Simulation summary

At the DFT-r2SCAN level, a Ga atom (with a share of the trapped electrons; neighbours O at 1.88, 1.88 and 1.97 Å; nearest metal Zn at 2.51 Å; 1.41 Å from the defect) at an O vacancy (charge 0; the missing O was bonded to 2 Ga and 1 Zn; nearest metals Ga at 1.4 Å, Zn at 1.4 Å, Ga at 2.1 Å, Zn at 3.5 Å and Zn at 3.6 Å) in a-InGaZnO₄ obtained at a quenching rate of 3 K ps⁻¹ (remark: not checked against measurements; a learned potential made the glass; with the core hole its sign may differ) shows an initial-state Ga 1s binding-energy shift (relative to its element's mean in the defect-free film) of -0.41 eV and an initial-state Ga 1s binding-energy shift (relative to the same atom without the defect) of -0.04 eV.